We ran r²SCAN-D4//ωB97X-D3(BJ) on the gas-phase ligand exchange Sb(N(CH₃)₂)3 + Al(CH₃)₃ → Sb(N(CH₃)₂)2(CH₃) + Al(N(CH₃)₂)(CH₃)₂ (remark: not checked against measurements) and found that its reaction enthalpy at 298 K is -62.6 kJ/mol.

We ran hybrid DFT (HSE06) on Cl on O's site next to a vacancy of Al in alpha-Al2O3 (space group R-3c) (in its lowest form at each charge) (remark: the spin is unsure; the supercell may bias an open shell's anisotropy; not checked against measurements) and found that its transition level above the valence band top at a hydrostatic volume change of -1.5% (0/-1) is 1.734 eV, its transition level above the valence band top at a hydrostatic volume change of +1.5% (0/-1) is 1.679 eV, its transition level above the valence band top at -2% biaxial strain in the (001) plane (0/-1) is 1.545 eV, its transition level above the valence band top at +2% biaxial strain in the (001) plane (0/-1) is 1.648 eV, its transition level above the valence band top at -1% strain under uniaxial stress along [100] in the most favourable orientation (0/-1) is 1.717 eV and its transition level above the valence band top at +1% strain under uniaxial stress along [100] in the most favourable orientation (0/-1) is 1.715 eV.

When the nearest metal to an H on metal at an O vacancy holding one H (charge -1; with two electrons trapped on metals) in amorphous InGaZnO_x (In/Ga/Zn molar ratio 2/1/3) is calculated with HSE06 ΔSCF on r²SCAN geometries (remark: not checked against measurements; a learned potential made the glass; without the cell's charged background, about 0.2 eV higher per unit of positive charge; most sites may ionize in a larger cell; some sites aren't minima in HSE06; some sites include a lasting rearrangement of the glass; most sites are probably less stable than at charge +1), the core-level Zn 2p binding-energy shift (relative to its element's mean in the defect-free film, mean over the 3 sites where it's bonded to 4 O and 1 H) is -0.08 eV.

We ran DFT (r2SCAN) on Sb migration by the vacancy mechanism in ScAl (space group Pm-3m) (on Al's site, paired with a vacancy of Al) and found that its Bader charge of Sb (at the transition state) is -1.81 e, its magnetic moment of Sb (at the transition state) is 0 μB, its relaxation volume (at the transition state) is 16.3 Å³, its shortest Sb-Sc distance (at the transition state) is 2.92 Å and its shortest Sb-Al distance (at the transition state) is 3.38 Å.

When a Cr dopant on an Al site (Cr_Al) in Al₇BN₈ (space group Cm, No. 8) (ordered alloy, Wyckoff position 4b coordinated by 4 N atoms at 1.90 Å on average, using elemental reservoirs) is calculated with rev-vdW-DF2 with HSE06 band edges (remark: not checked against measurements), the formation energy with Fermi level in mid gap is 2.92 eV and the most stable charge with Fermi level in mid gap is 1 e.

When a dangling bond on a Ge atom bonded to three O, with H added, near the interface of GeO₂ on Ge(110) (within non-crystalline GeO₂, 2.0 Å from interface no. 2) is calculated with hybrid DFT (HSE06) (remark: one site in one model; shallow levels aren't counted; a lower structure may be missing), the stable charge across the gap of Ge is 0.00 e.

When a complex of a C dopant on an As site and a C dopant on an As site (C_As–C_As) in zinc blende boron monoarsenide (charge 0, atom: C with 4 B at 1.59 to 1.79 Å, part of the defect) is calculated with PBEsol ΔSCF on r²SCAN geometries (remark: such values missed their lab check; one k-point can split like atoms by about 0.3 eV), the core-level C 1s binding-energy shift (relative to C on As's site at charge -1) is 0.50 eV.

We ran RPBE//rev-vdW-DF2 on Rh(100) with adsorbed BHF (remark: the same calculation in rev-vdW-DF2 missed its lab check; some starts fell apart, so it may be short-lived) and found that its formation energy (against BH3(g), HF(g) and H2(g)) is -1.86 eV.

We ran DFT (r2SCAN) on the Ti_Ru–P_Ru defect pair in elemental ruthenium (space group P6₃/mmc, No. 194) (96-site supercell, pair separation 4.06 Å, lattice-site separation 4.27 Å, 3 common host neighbors) and found that its change in the relaxation volume on pairing is 0.4 Å³, its largest displacement of a host atom is 0.03 Å, its Bader charge of Ti is 1.43 e, its shortest Ti-Ru distance is 2.64 Å, its displacement of Ti off the lattice site is 0.04 Å and its Bader charge of P is -0.34 e.

We ran r²SCAN with HSE06 band edges on an Ag dopant on a Li site (Ag_Li) in ferroelectric lithium metaniobate (at the chemical-potential limit giving the lowest formation energy, Δμ(Ag) = 0 eV, Δμ(Li) = -3.24 eV (elemental references)) (remark: not checked against measurements) and found that its formation energy with Fermi level at valence band top (charge +4) is -5.40 eV, its formation energy with Fermi level at valence band top (charge +3) is -4.20 eV, its formation energy with Fermi level at valence band top (charge +2) is -2.86 eV, its formation energy with Fermi level at valence band top (charge +1) is -1.01 eV, its formation energy with Fermi level at valence band top (charge 0) is 0.97 eV and its formation energy with Fermi level in mid gap is 0.97 eV.

We ran ωB97M-V/SMD//B3LYP-D4 on the acetic-acid-mediated cleavage of the Si-N bond of SiF₃-N(SiH₃)₂ in water (cluster model of silicon nitride) (associative pathway, 3 additional explicit waters, etchant concentration 1 mol/L) (remark: this method missed its lab check; in ωB97M-V/SMD it lies below a neighboring minimum, so is no barrier from that side) and found that its Gibbs energy of the second transition state relative to the separated reactants (H transfer, 25 °C) is 9.0 kJ/mol.

When the transition state of the gas-phase ligand exchange Co(EtCp)2 + AlH3 → CoH(EtCp) + AlH2(EtCp) (multiplicity 2, step 2 of 2) is calculated with ωB97X-D3(BJ), the Al-C distance (bond that the reaction forms) is 2.04 Å and the Al-C Mayer bond order (bond that the reaction forms) is 0.95.

We ran hybrid DFT (HSE06) on Si on Al's site next to Ti on Al's site in wurtzite AlN (space group P63mc) (charge 0, spin 1, about C1 symmetry, nucleus: Si with 4 N at 1.72 to 1.79 Å, part of the defect, 3.17 Å from the atom with the most spin) (remark: the isotropic part lacks core polarization) and found that its principal ²⁹Si hyperfine value (smallest in size) is -16.9 MHz, its principal ²⁹Si hyperfine value (middle in size) is -17.7 MHz and its principal ²⁹Si hyperfine value (largest in size) is -19.3 MHz.

When the bond-breaking step H₂O* → OH* + hydrogen adatom on molybdenum (321) with a preadsorbed C₆H₆ density of 1.2 nm⁻² (surface cell area 1.67 nm²) is calculated with RPBE//rev-vdW-DF2 (remark: the clean surface's cell may differ in width), the energy of the transition state less that on the clean surface, both relative to the gas is 0.06 eV.

We ran hybrid DFT (HSE06) on a complex of a Ti dopant on a Hf site and a La dopant on a Hf site (Ti_Hf–La_Hf) in hafnium zirconate (space group Pc, No. 7) (polar orthorhombic phase, Hf and Zr in alternate (001) planes, charge 0, spin 1/2, about C1 symmetry, nucleus: La with 8 O at 2.21 to 3.00 Å, part of the defect, 4.7 Å from the atom with the most spin) (remark: hardly checked against measurements for such a metal; a lower, rearranged state exists; the isotropic part lacks core polarization) and found that its isotropic ¹³⁹La hyperfine coupling a is 22.5 MHz and its axial ¹³⁹La hyperfine coupling b (A∥ = a + 2b) is 10.6 MHz.

When the vapor-phase conversion of RhCl(CO)₂ into RhH(SiCl₃)Cl(CO)₂ via SiHCl₃ oxidative addition is calculated with PW6B95-D3(BJ)//ωB97X-D3(BJ) (remark: the same calculation in ωB97M-V missed its lab check on transition metals' reaction enthalpies), the reaction enthalpy at 298 K is -84.0 kJ/mol.

When o-HfO₂ (Pca2_1) anion-doped with Se on 1.56% of the anion sublattice (Hf₃₂O₆₃Se cell at its equilibrium lattice parameters) is calculated with hybrid DFT (HSE06), the mean static permittivity (at fixed strain) is 21.7, the static permittivity along the long axis a (at fixed strain) is 19.2, the static permittivity along b (at fixed strain) is 23.4 and the static permittivity along the polar axis c (at fixed strain) is 22.4.

We ran r²SCAN on HSE06 geometries on a Ti dopant on a La site (Ti_La) in hexagonal lanthanum(III) oxide (space group P3̄m1, No. 164) (charge 0, spin 1/2, about Cs symmetry, nucleus: La with 7 O at 2.34 to 2.77 Å, 3.44 Å from the atom with the most spin) and found that its net spin on the atom (in its Voronoi cell) is 0.012 electrons.

When the band of the bend of OH bonded to Hf and In (the higher in wavenumber of 2 such; one mode per cell) at the reacting site after the step O-H* + InMe3 → O-InMe2* + CH4 on hydroxylated monoclinic HfO2(-111), with 2.3 terminal OH and 2.3 bridging OH per nm² (1.3 nm² cell) is calculated with rev-vdW-DF2 (remark: not checked against measurements; the product may have lower forms), the infrared intensity (per cell, field normal to the surface) is 45 km/mol.

When an ordered monolayer of the carboxylic acid C5H10O2 (R-COOH → RCOO* + ½ H2, R = butyl) on bare Al(111) (3.63 molecules per nm², 1 per cell) is calculated with optB88-vdW on rev-vdW-DF2 geometries (remark: not checked against measurements; noisy by about 0.05 eV), the work function of the uncoated surface is 4.23 eV.

We ran r²SCAN-D4/SMD//B3LYP-D4 on the conversion of HCl and Sn(OH)(OSnOH) to SnCl(OH) and Sn(OH)₂ in an aqueous medium (1 M in pure H2O, no dissociation, no explicit solvent waters) (remark: checked against only a few measurements) and found that its Gibbs energy of reaction at 25 °C is -77.8 kJ/mol.

We ran DFT (r2SCAN) on substitutional aluminum (Al_Ga) with additional fluorine near the a-HfO₂/a-InGaZnO₄ heterointerface (within non-crystalline InGaZnO₄, 6.4 Å from interface no. 1) (remark: one site in one model; not checked against measurements) and found that its binding energy (positive if bound) relative to interstitial F 5.0 Å into the amorphous InGaZnO4 (Fermi level at the VBM of amorphous InGaZnO4) is 0.33 eV, its binding energy (positive if bound) relative to interstitial F 5.0 Å into the amorphous InGaZnO4 (Fermi level at mid-gap of amorphous InGaZnO4) is 0.33 eV and its binding energy (positive if bound) relative to interstitial F 5.0 Å into the amorphous InGaZnO4 (Fermi level at the CBM of amorphous InGaZnO4) is 0.33 eV.

When Al(N(CH3)2)3 adsorbed on Al-terminated RuAl(100) precovered with 1.9 dmbd per nm² (1.61 nm² cell, dmbd: 2,3-dimethylbutadiene) is calculated with optB88-vdW//rev-vdW-DF2 (remark: the same calculation in rev-vdW-DF2 missed its lab check on clean surfaces), the adsorption energy (negative if bound) is -0.96 eV.

When the aqueous conversion of [Ce(HO2)(O2)(H2O)5]⁺ (roughly capped square antiprismatic, singlet, ligand bound by 3 O and 1 OH, protonated at coordinated O) to [Ce(HO2)(O2)(H2O)4]⁺ (dodecahedral, singlet, ligand bound by 3 O and 1 OH, protonated at coordinated O) (balanced by liquid water; ligand, in any protonation state: peroxide) is calculated with r²SCAN-D4/SMD//B3LYP-D4 with no outer waters (remark: not checked against measurements), the standard Gibbs energy change at 25 °C is -1.0 kJ/mol.